crystal; symmetry; theory; result
zinc-blende MgS; -; the study of doping limits (r2SCAN, against HSE06's band edges); "n-type pinning energy below the CBM -0.60 eV; p-type doping limit above the VBM 0.51 eV; larger of the n-type and p-type doping limits 0.51 eV"
Sc₂Te₃; Fddd; the study of doping limits (r2SCAN+rVV10, against HSE06's band edges); "n-type pinning energy below the CBM -0.63 eV; p-type doping limit above the VBM -0.33 eV; lower of the n-type and p-type doping limits -0.63 eV"
Cu2SiTe2S; Cmc21; the study of doping limits (r2SCAN, against HSE06's band edges); "n-type pinning energy below the CBM 0.76 eV; p-type doping limit above the VBM -0.51 eV"
Cu₂InGaTe₄; I4̄; the study of doping limits (r2SCAN+rVV10, against HSE06's band edges); "n-type pinning energy below the CBM 0.59 eV; p-type doping limit above the VBM -0.34 eV"
NaBi3O4Br2; Amm2; the study of doping limits (r2SCAN, against HSE06's band edges); "n-type pinning energy below the CBM 0.21 eV; p-type doping limit above the VBM 1.47 eV"
CdGa4Sb4Se; R3m; the study of doping limits (r2SCAN, against HSE06's band edges); "n-type pinning energy below the CBM -0.16 eV; p-type doping limit above the VBM -0.47 eV; larger of the n-type and p-type doping limits -0.16 eV"
InAlSb2; P-4m2; the study of doping limits (r2SCAN+rVV10, against HSE06's band edges); "n-type pinning energy below the CBM -0.08 eV; p-type doping limit above the VBM -0.55 eV"
Li2Ga2TeS3; C2; the study of doping limits (r2SCAN+rVV10, against HSE06's band edges); "n-type pinning energy below the CBM 0.98 eV; p-type doping limit above the VBM 0.67 eV; lower of the n-type and p-type doping limits 0.67 eV"
Ga₂GeSe; I4̄2d; the study of doping limits (r2SCAN+rVV10, against HSE06's band edges); "n-type pinning energy below the CBM 0.22 eV; p-type doping limit above the VBM 0.13 eV; larger of the n-type and p-type doping limits 0.22 eV"
BiAsTeSe₂; R3m; the study of doping limits (r2SCAN+rVV10, against HSE06's band edges); "n-type pinning energy below the CBM 0.11 eV; p-type doping limit above the VBM -0.07 eV"
In₂Ti₂O₇; C2/m; the study of doping limits (r2SCAN, against HSE06's band edges); "n-type pinning energy below the CBM 0.29 eV; p-type doping limit above the VBM 2.09 eV; lower of the n-type and p-type doping limits 0.29 eV"
wurtzite-kesterite Ag₂ZnSiS₄; -; the study of doping limits (r2SCAN, against HSE06's band edges); "n-type pinning energy below the CBM 1.17 eV; p-type doping limit above the VBM 0.30 eV; lower of the n-type and p-type doping limits 0.30 eV"
Cu₂CdSnTeS₃; Cm; the study of doping limits (r2SCAN, against HSE06's band edges); "n-type pinning energy below the CBM 0.16 eV; p-type doping limit above the VBM 0.15 eV"
C₄N₄Te; P2₁2₁2₁; the study of doping limits (r2SCAN+rVV10, against HSE06's band edges); n-type pinning energy below the CBM -0.35 eV
KNa₂Bi; Fm3̄m; the study of doping limits (r2SCAN, against HSE06's band edges); "n-type pinning energy below the CBM -0.40 eV; p-type doping limit above the VBM -0.46 eV"
TmBi2O4Br; P4/mmm; the study of doping limits (r2SCAN, against HSE06's band edges); "n-type pinning energy below the CBM -0.58 eV; p-type doping limit above the VBM 0.73 eV"